Simulation summary

formula, case, method, remark, result
OH-terminated amorphous HfO2 (6.7 OH nm⁻²), "reaction O-H* + SiPh(OMe)3 → O-SiPh(OMe)2* + MeOH (SiPh(OMe)3 = trimethoxy(phenyl)silane), surface cell area 1.19 nm², p = 10 Pa", transition-state theory on rev-vdW-DF2//r²SCAN+rVV10, not checked against measurements; one patch of a glass that a learned potential made, k_B T² d ln k_des/dT for the gaseous product at 250 °C 0.46 eV; log10 k_des (k_des in s⁻¹) for the gaseous product at 250 °C 12.0
Cu2O(100) with 5.6 bridging OH per 100 Å² (model for the native oxide on copper), "reaction O-H* + HfCp2Cl2 → O-Hf(C5H5)2Cl* + HCl (HfCp2Cl2 = dichlorobis(cyclopentadienyl)hafnium), surface cell area 1.43 nm², p = 10 Pa", transition-state theory on optB88-vdW//r²SCAN+rVV10, not checked against measurements, k_B T² d ln k_des/dT for the gaseous product at 250 °C 0.27 eV; log10 k_des (k_des in s⁻¹) for the gaseous product at 250 °C 12.8
OH-terminated amorphous TiO2 (4.1 OH nm⁻²), "reaction O-H* + Ru(EtCp)2 → O-Ru(EtCp)* + EtCpH (Ru(EtCp)2 = bis(ethylcyclopentadienyl)ruthenium), surface cell area 1.46 nm², p = 10 Pa", transition-state theory on rev-vdW-DF2//r²SCAN+rVV10, not checked against measurements; one patch of a glass that a learned potential made, k_B T² d ln k_des/dT for the gaseous product at 250 °C 1.23 eV; log10 k_des (k_des in s⁻¹) for the gaseous product at 250 °C 6.4
OH-terminated amorphous SiO2 (4.1 OH nm⁻²), "reaction OH* + Hhfac → hfac* + H2O (Hhfac = hexafluoroacetylacetone (enol)), surface cell area 1.45 nm², p = 10 Pa", transition-state theory on optB88-vdW//r²SCAN+rVV10, not checked against measurements; one patch of a glass that a learned potential made; the slab has a lower form, k_B T² d ln k_des/dT for the gaseous product at 250 °C 0.25 eV; log10 k_des (k_des in s⁻¹) for the gaseous product at 250 °C 12.4
β-Si3N4(0001) with 6.0 OH and 6.0 NH per nm², "reaction O-H* + Ru(dmpd)2 → O-Ru(dmpd)* + Hdmpd (Ru(dmpd)2 = bis(2,4-dimethylpentadienyl)ruthenium), 1.50 nm² cell, gas at 10 Pa", transition-state theory on r²SCAN+rVV10, not checked against measurements; the slab has a lower form, "k_B T² d ln k_des/dT for the gaseous product at 250 °C 1.26 eV; log₁₀ of the Arrhenius prefactor for desorption of the gaseous reaction product, in s⁻¹, at 250 °C 20.4; log10 k_des (k_des in s⁻¹) for the gaseous product at 250 °C 8.2"
OH-terminated amorphous Ta2O5 (4.7 OH nm⁻²), "reaction [C4H12NSi]* + Ru(tmm)(CO)3 → [C4H12NSi]Ru(tmm)(CO)2* + CO (Ru(tmm)(CO)3 = tricarbonyl(trimethylenemethane)ruthenium) at a full inhibitor layer of bis(dimethylamino)dimethylsilane (bound by SiMe2(NMe2)2 + H* → SiC4H12N* + C2H7N; 3.1 per nm²), surface cell area 1.27 nm², p = 10 Pa", transition-state theory on HSE06-D3(BJ)//r²SCAN+rVV10, not checked against measurements; one patch of a glass that a learned potential made; the slab has a lower form; with estimated vibrations, k_B T² d ln k_des/dT for the gaseous product at 250 °C 0.21 eV; log10 k_des (k_des in s⁻¹) for the gaseous product at 250 °C 12.1
clean copper (111) surface, "reaction [C6H5S]* + HfCp(NMe2)3 → NMe2* + [C6H5S]Hf(C5H5)(NMe2)2 (HfCp(NMe2)3 = (cyclopentadienyl)tris(dimethylamido)hafnium) at a full inhibitor layer of benzenethiol (bound by PhSH → C6H5S* + ½ H2; 5.4 per nm²), less one molecule per cell,, surface cell area 1.48 nm², p = 10 Pa", transition-state theory on rev-vdW-DF2//r²SCAN+rVV10, "not checked against measurements; a surface atom is drawn up, over an unknown barrier; the separated products may be too high; with estimated vibrations", k_B T² d ln k_des/dT for the gaseous product at 250 °C 1.15 eV; log10 k_des (k_des in s⁻¹) for the gaseous product at 250 °C 7.1
amorphous Al2O3 with 7.2 OH per nm², "reaction OH* + BuNH2 → C4H10N* + H2O (BuNH2 = butylamine), 1.11 nm² cell, gas at 10 Pa", transition-state theory on ωB97M-V//r²SCAN+rVV10, not checked against measurements; one patch of a glass that a learned potential made; the slab has a lower form, k_B T² d ln k_des/dT for the gaseous product at 250 °C 0.61 eV; log10 k_des (k_des in s⁻¹) for the gaseous product at 250 °C 10.6
"Si(100)-(2×1), with one Cl on each dimer atom", "reaction Ru(dmbd)(CO)3 → Ru(dmbd)(CO)2* + CO (Ru(dmbd)(CO)3 = tricarbonyl(2,3-dimethylbutadiene)ruthenium), 1.18 nm² cell, gas at 10 Pa", transition-state theory on r²SCAN+rVV10, not checked against measurements, "k_B T² d ln k_des/dT for the gaseous product at 250 °C 0.08 eV; log₁₀ of the Arrhenius prefactor for desorption of the gaseous reaction product, in s⁻¹, at 250 °C 13.5; log10 k_des (k_des in s⁻¹) for the gaseous product at 250 °C 12.7"
amorphous MoO3 with 4.1 OH per nm² (a model of molybdenum's native oxide), "reaction OH* + AcOH → OAc* + H2O (AcOH = acetic acid), 1.46 nm² cell, gas at 10 Pa", transition-state theory on HSE06-D3(BJ)//r²SCAN+rVV10, not checked against measurements; one patch of a glass that a learned potential made, k_B T² d ln k_des/dT for the gaseous product at 250 °C 0.40 eV; log10 k_des (k_des in s⁻¹) for the gaseous product at 250 °C 12.7
clean ruthenium (0001) surface, "reaction [C4H9S]* + AlMe3 → Me* + [C4H9S]AlMe2 (AlMe3 = trimethylaluminium) at a full inhibitor layer of butanethiol (bound by BuSH → C4H9S* + ½ H2; 5.7 per nm²), surface cell area 1.57 nm², p = 10 Pa", transition-state theory on rev-vdW-DF2//r²SCAN+rVV10, not checked against measurements; with estimated vibrations, k_B T² d ln k_des/dT for the gaseous product at 250 °C 0.76 eV; log10 k_des (k_des in s⁻¹) for the gaseous product at 250 °C 13.0
fluorine-terminated TiN(111) with fluorine on every site that the next nitrogen layer would occupy, "reaction Mo(CO)6 → Mo(CO)5* + CO, surface cell area 0.93 nm², p = 10 Pa", transition-state theory on r²SCAN+rVV10, not checked against measurements, "k_B T² d ln k_des/dT for the gaseous product at 250 °C 0.09 eV; log₁₀ of the Arrhenius prefactor for desorption of the gaseous reaction product, in s⁻¹, at 250 °C 13.9; log10 k_des (k_des in s⁻¹) for the gaseous product at 250 °C 13.0"